Calculated properties

When the etch step (*Ge)GeHCl2 + HF(g) → *GeH + GeHCl2F(g) (HF breaking the last Ge-Ge back bond) on Ge(111) surface with each topmost Ge atom bonded to one H atom (1.25 nm² cell) is calculated with r²SCAN+rVV10, the ZPE correction to E$_{a}$ (adsorbed state → TS) is -0.13 eV, the zero-point energy correction to the TS energy with respect to the isolated reactants is -0.08 eV, the ΔE$_{ZPE}$ of adsorption into the pre-reaction state is 0.05 eV and the zero-point contribution to ΔE$_{rxn}$ from separated reactants to separated products is 0.00 eV.